Computed values

compound & space group & functional & volume [Å³/atom] \\
\hline
potassium niobium nitride (KNbN$_2$) & Pbca & HSE06 & 18 \\
Pt2PdSi & I4/mcm & r²SCAN & 15 \\
potassium tin hydride (K$_2$SnH$_6$) & Fm$\bar{3}$m & r²SCAN+rVV10 & 15 \\
Br$_4$ClK & Cmcm & r²SCAN+rVV10 & 36 \\
CInTi$_2$ MAX phase & - & r²SCAN & 15 \\
RbWPN4 & P63 & r²SCAN & 17 \\
sodium mercury scandium oxide (NaHg$_2$ScO$_4$) & C2/m & r²SCAN & 15 \\
AsHf$_4$Se$_3$ & P$\bar{6}$m2 & GGA-PBEsol & 19 \\